First-principles data

- monoclinic HfO2 in P21/c, Te on O's site, on the O site with 4 Hf neighbours at a mean 2.20 Å, net spin 1 μB at charge +5 and 0 μB at charge +4, in a metastable form at charge +4: DD-r2SCAN (remark: it has rearranged away from the named sites; one charge is never the lowest (negative U); an unsure charge correction; such values missed their lab check) Franck–Condon relaxation energy in charge state +5 after a vertical transition from charge state +4 0.92 eV, Huang–Rhys factor S for relaxation in charge state +5 from the geometry of charge state +4 30, effective phonon frequency ħΩ for charge state +5 in the +5/+4 configuration coordinate diagram 24 meV, Franck–Condon relaxation energy in charge state +4 after a vertical transition from charge state +5 0.97 eV, Huang–Rhys factor S for relaxation in charge state +4 from the geometry of charge state +5 32, effective phonon frequency ħΩ for charge state +4 in the +5/+4 configuration coordinate diagram 24 meV